Simulation summary

Crystal & Symmetry & Method & Theoretical least direct gap [eV] & Theoretical band gap with spin-orbit coupling [eV] & Theoretical least direct gap with spin-orbit coupling [eV] \\
\hline
monoclinic HgS$_{2}$O$_{7}$ & P2$_{1}$/c, No. 14 & hybrid DFT (HSE06) & 4.70 & 4.58 & 4.67 \\